Calculated properties

the reaction Si2* → 2 Si* on Si-terminated TaSi2(10-12) by rev-vdW-DF2 (remark: the saddle has no imaginary mode on a rigid slab; the surface itself rearranges) => Si-Si distance in the transition state (breaking bond) 3.78 Å, net Bader charge on the adsorbate in the transition state -0.26 e, zero-point correction to the forward barrier -0.02 eV
bare (0001) face of ruthenium, reaction EtOH → C2H5O* + H* (by C-H scission; EtOH = ethanol), 1.01 nm² of surface per supercell by rev-vdW-DF2//r2SCAN+rVV10 (remark: not checked against measurements) => reaction energy (from the separated reactants to the adsorbed products) -1.01 eV